Computed values

Zr6BSb2 in P-62m; GGA-PBEsol; ΔEf -0.67 eV/atom